[HSE06 on r2SCAN+rVV10 geometries] zinc blende ZnO with uncompensated vacancies on 2.08% of the O sites, unstrained Zn48O47 supercell (remark: this method missed its lab check): calculated E_gap (counting any defect levels) = 2.41 eV
[r2SCAN+rVV10] pseudomorphic double layer of niobium on the (110) surface of tungsten (remark: the added element's arrangement is assumed): d-band center of surface-layer Nb relative to the Fermi level = 0.98 eV
[transition-state theory on rev-vdW-DF2//r2SCAN+rVV10 (no better than guessing on published processes)] clean C54-type TiSi2(001) in comparison with amorphous SiO2 at a surface OH concentration of 4.1 per nm², initial uptake of tricarbonyl(trimethylenemethane)ruthenium after the inhibitor aniline (100 Pa; a layer with a one-molecule gap in each cell wherever it stays), p_precursor = 10 Pa (remark: this method missed its lab check on sticking probabilities; first steps on ideal surfaces, not a film's selectivity; one patch of a glass that a learned potential made; the limits are for a further step that takes 1 s or no time; the reference surface relaxed to a lower form; the slab has a lower form; this approach missed its lab check on selectivity; uptake on TiSi2(001) is rough): lower bound on log₁₀(r_TiSi2(001)/r_SiO2) at 150 °C = -17.3, lower bound on log₁₀(r_TiSi2(001)/r_SiO2) at 250 °C = -16.8, lower bound on log₁₀(r_TiSi2(001)/r_SiO2) at 350 °C = -16.3, upper-bound log10 uptake-rate ratio TiSi2(001)/SiO2 at 150 °C = -7.8, upper-bound log10 uptake-rate ratio TiSi2(001)/SiO2 at 250 °C = -4.3, upper-bound log10 uptake-rate ratio TiSi2(001)/SiO2 at 350 °C = -1.6
[detailed balance with unit sticking on rev-vdW-DF2] CH3C(CH2)CH3 on the (111) surface of iridium (remark: this method missed its lab check on binding energies): common logarithm of the desorption rate coefficient k_des in s⁻¹ at 200 °C = 4.5, common logarithm of the desorption rate coefficient k_des in s⁻¹ at 300 °C = 6.8, common logarithm of the desorption rate coefficient k_des in s⁻¹ at 400 °C = 8.3